First-principles data

ReWCr10 (P-1), +1% biaxial strain in the (001) plane
functional: PET-OMat-S (machine-learned potential)
strain energy Es: 3.343 meV atom⁻¹
avg. in-plane stress (+ = tension): 4.280 GPa

As3Na2Pb4Rb2Sb (Cm), biaxially strained by -1% in the (001) plane
functional: PBEsol
strain energy Es: 0.907 meV atom⁻¹
avg. in-plane stress (+ = tension): -0.453 GPa

C4CoFeMn2 (I-4), -3.6% uniaxial deformation along [001]
functional: MACE-MPA-0 (machine-learned potential)
strain energy Es: 2.512 meV atom⁻¹
uniaxial stress (tension positive): -2.047 GPa

Hg2Mg3SSe4 (R3m), +0.8% uniaxial deformation along [0001]
functional: r2SCAN
strain energy Es: 0.328 meV atom⁻¹
uniaxial stress (tension positive): 0.509 GPa

GaIn5P4Sb2 (Pmm2), biaxially strained by -0.8% in the (010) plane
functional: r2SCAN
strain energy Es: 1.382 meV atom⁻¹
avg. in-plane stress (+ = tension): -0.982 GPa

Au2Sb2Sn (R-3m), biaxially strained by -1.5% in the (0001) plane
functional: HSE06
remark: doubtful
strain energy Es: 1.908 meV atom⁻¹

Au6MgTa (P4/mmm), biaxially strained by +1.2% in the (100) plane
functional: PET-MAD-S 1.6 (machine-learned potential)
strain energy Es: 1.041 meV atom⁻¹
avg. in-plane stress (+ = tension): 0.754 GPa

chalcopyrite AlCuSe2 (I-42d), biaxially strained by +1.5% in the (100) plane
functional: MACE-MPA-0 (machine-learned potential)
strain energy Es: 2.287 meV atom⁻¹
avg. in-plane stress (+ = tension): 1.079 GPa

ordered In0.5Ga0.5Sb (P4/mmm), +3% uniaxial deformation along [110]
functional: PBEsol
remark: doubtful: the k-mesh, or the interpolation on it, may be too coarse
strain energy Es: 6.875 meV atom⁻¹
uniaxial stress (tension positive): 2.689 GPa

AlNbRu2 (P4/mmm), biaxially strained by -1.5% in the (100) plane
functional: MACE-MPA-0 (machine-learned potential)
strain energy Es: 9.872 meV atom⁻¹
avg. in-plane stress (+ = tension): -7.065 GPa

TaCo2 (Fd-3m), -4.5% uniaxial strain along [111], other dimensions held
functional: EAM (force field)
strain energy Es: 27.25 meV atom⁻¹
uniaxial stress (tension positive): -15.56 GPa

CoCu4Nb (F-43m), biaxially strained by +1.5% in the (001) plane
functional: HSE06
strain energy Es: 5.246 meV atom⁻¹
avg. in-plane stress (+ = tension): 4.410 GPa

Cd7BeS6Se2 (P3m1), +2% biaxial strain in the (11-20) plane
functional: MACE-MPA-0 (machine-learned potential)
strain energy Es: 5.008 meV atom⁻¹
avg. in-plane stress (+ = tension): 1.588 GPa

AlNbO4 (P2_12_12), biaxially strained by +0.5% in the (100) plane
functional: PBEsol
strain energy Es: 0.446 meV atom⁻¹
avg. in-plane stress (+ = tension): 1.681 GPa

Al3As3In2Sb2 (Imm2), biaxially strained by +0.5% in the (001) plane
functional: PET-OMat-S (machine-learned potential)
strain energy Es: 0.322 meV atom⁻¹
avg. in-plane stress (+ = tension): 0.362 GPa

MgSe6Sn5 (C2/m), +3.6% shear, axes [100] and [010]
functional: MACE-MPA-0 (machine-learned potential)
strain energy Es: 2.050 meV atom⁻¹
shearing stress (τ): 0.676 GPa